Crystal, Space group, System, Theory, Remark, Result
ordered Ta0.5Nb0.5Al5, "P312, #149", "Sn replacing Al (Sn_Al) (site 4 of 5), 10% Sn", GGA-PBE, doubtful, average DOS within approximately ±0.4 eV of the Fermi level 0.325 states/eV per atom
Si5C3, "Pm, #6", -, LAK, -, average DOS within approximately ±0.4 eV of the Fermi level 0.120 states/eV per atom
D022-TiGa3, -, "neutral interstitial H atom (H_i), 36-atom cell", GGA-PBEsol, -, average DOS within approximately ±0.4 eV of the Fermi level 0.339 states/eV per atom
Ti, "Cmcm, #63", -, GGA-PBE, -, average DOS within approximately ±0.4 eV of the Fermi level 1.259 states/eV per atom
CaCo2P2, "I4/mmm, #139", "neutral P monovacancy (V_P), 25-atom cell", GGA-PBE, -, average DOS within approximately ±0.4 eV of the Fermi level 0.684 states/eV per atom; spin polarization around the Fermi energy 12.67 %; total spin magnetic moment of the cell 3.388 μ_B; max. atomic spin moment ms 0.457 μ_B
Hf4C3N, "Pm-3m, #221", -, WC, -, average DOS within approximately ±0.4 eV of the Fermi level 0.180 states/eV per atom
SrZn2Sb2, "P-3m1, #164", "neutral Sr monovacancy (V_Sr), 30-atom cell", GGA-PBEsol, -, average DOS within approximately ±0.4 eV of the Fermi level 0.222 states/eV per atom
Al2NP, R-3m, "C substituting for N, 25% C", GGA-PBE, -, average DOS within approximately ±0.4 eV of the Fermi level 0.200 states/eV per atom
Co7Cu3, "Amm2, #38", "Ni replacing Co (Ni_Co) (site 6 of 7), 7.14% Ni", r²SCAN, -, average DOS within approximately ±0.4 eV of the Fermi level 0.727 states/eV per atom; spin polarization around the Fermi energy -61.51 %; total spin magnetic moment of the cell 23.64 μ_B; max. atomic spin moment ms 1.930 μ_B
NbW3Se8, "Pmm2, #25", -, r2SCAN+D3(BJ), -, average DOS within approximately ±0.4 eV of the Fermi level 0.237 states/eV per atom
Ta2NbN3, "P-6, #174", -, GGA-PBE, -, average DOS within approximately ±0.4 eV of the Fermi level 0.125 states/eV per atom
Ti2CN, "R-3m, #166", "F replacing N (F_N), 1 in 7", r²SCAN, -, average DOS within approximately ±0.4 eV of the Fermi level 0.320 states/eV per atom
MoSiC2, R3m, "Ta substituting for Mo, 14.3% Ta", GGA-PBE, -, average DOS within approximately ±0.4 eV of the Fermi level 0.439 states/eV per atom
TaWS4, "P-3m1, #164", "neutral W monovacancy (V_W), 36-atom cell", DFT-LDA, -, average DOS within approximately ±0.4 eV of the Fermi level 0.381 states/eV per atom
NbWS4, P-6m2, "neutral W-on-Nb antisite, 24-atom cell", optB86b-vdW, -, average DOS within approximately ±0.4 eV of the Fermi level 0.285 states/eV per atom
ordered Sn0.2Ge0.8, "Imm2, #44", "As replacing Ge (As_Ge) (site 5 of 5), 6.25% As", GGA-PBE, -, average DOS within approximately ±0.4 eV of the Fermi level 0.148 states/eV per atom
Ta2VN3, P-6, "Hf substituting for Ta (6-fold site), 16.7% Hf", AM05, -, average DOS within approximately ±0.4 eV of the Fermi level 0.176 states/eV per atom
Al3N2P, "P3m1, #156", "Cd replacing Al (Cd_Al) (next to 1 N), 16.7% Cd", GGA-PBE, -, average DOS within approximately ±0.4 eV of the Fermi level 0.164 states/eV per atom
TaSi4C5, "P3m1, #156", "P replacing Si (P_Si) (site 1 of 4), 1 in 16", r²SCAN, "doubtful: the average over energy may be far from the value at the Fermi level itself, and can even change the other way", average DOS within approximately ±0.4 eV of the Fermi level 0.169 states/eV per atom
La2MgIn9, "P-3m1, #164", "neutral Mg-on-In antisite defect (Mg_In) (next to 8 In, 3 La and 1 Mg), 36-atom cell", GGA-PBE, -, average DOS within approximately ±0.4 eV of the Fermi level 0.521 states/eV per atom
Mn6Ni16P7, "Fm-3m, #225", -, r²SCAN, -, average DOS within approximately ±0.4 eV of the Fermi level 0.427 states/eV per atom; spin polarization around the Fermi energy -22.29 %; max. atomic spin moment ms 3.846 μ_B
TiReS4, -, "Bi replacing Re (Bi_Re) in a sheet, under -0.75% of biaxial strain in its plane, 25% Bi", GGA-PBEsol, "doubtful: the average over energy may be far from the value at the Fermi level itself, and can even change the other way", average DOS within approximately ±0.4 eV of the Fermi level 0.360 states/eV per atom
In2Ga2AsPSb2, Cm, -, vdW-DF, -, average DOS within approximately ±0.4 eV of the Fermi level 0.079 states/eV per atom
Ti3WAl8, "Amm2, #38", "vanadium replacing Ti (site 2 of 3), 1 in 9", GGA-PBE, -, average DOS within approximately ±0.4 eV of the Fermi level 0.532 states/eV per atom
Hf4N3, I4/mmm, "Bi substituting for Hf (5-fold site), 5% Bi", GGA-PBEsol, -, average DOS within approximately ±0.4 eV of the Fermi level 0.444 states/eV per atom
ordered VSSe0.5Te0.5, "P3m1, #156", -, GGA-PBE, -, average DOS within approximately ±0.4 eV of the Fermi level 0.618 states/eV per atom; spin polarization around the Fermi energy -25.56 %; max. atomic spin moment ms 0.852 μ_B
NbSSe, "P-3m1, #164", "W replacing Nb (W_Nb), 1 in 8", DFT-LDA, doubtful, average DOS within approximately ±0.4 eV of the Fermi level 0.639 states/eV per atom
Ge6Si5C, P3m1, -, GGA-PBEsol, -, average DOS within approximately ±0.4 eV of the Fermi level 0.094 states/eV per atom
SnSi5C3Ge3, "Cm, #8", -, GFN1-xTB (tight binding), -, average DOS within approximately ±0.4 eV of the Fermi level 0.214 states/eV per atom
CaGaGe, P63/mmc, -, PBE+D3, -, average DOS within approximately ±0.4 eV of the Fermi level 0.197 states/eV per atom
Sr4Hf2ZrNbO12, "I4/mmm, #139", -, GGA-PBE, doubtful, average DOS within approximately ±0.4 eV of the Fermi level 0.195 states/eV per atom
CdGeAs2, "Amm2, #38", "Sb replacing Ge (Sb_Ge) (site 2 of 2), 1 in 8", r²SCAN, -, average DOS within approximately ±0.4 eV of the Fermi level 0.264 states/eV per atom